## amorphous La54Hf46 oxynitride with 33% N
r2SCAN+rVV10 results
remark: a learned potential made the glass
mass per unit volume: 7.57 g cm⁻³

## In40O60 glass (at.%), Eu atom occupying an In site (Eu_In)
hybrid DFT (HSE06) results
remark: this method failed its lab check; a learned potential made the glass; the carrier often lies away from the defect
standard deviation of the (+1/0) trap level above EV among sites: 0.24 eV